Calculated properties

- a-SiO2 with 4.1 Si-CH3 groups/nm², etch step (*O)3Si(CH3) + HF(g) + NH3(g) → (*O)3SiF + CH4(g) + NH3(g) (HF replacing CH3, with NH3 as the proton's relay), at the Si that starts bonded to O at 1.62, O at 1.64, O at 1.67 and C at 1.85 Å, whose 1.85 Å bond breaks, 1.45 nm² cell: r2SCAN+rVV10 (remark: may include the release of crowding strain; one patch of a glass that a learned potential made; one site of one small amorphous model) final-state length of the newly formed Si–F bond 1.58 Å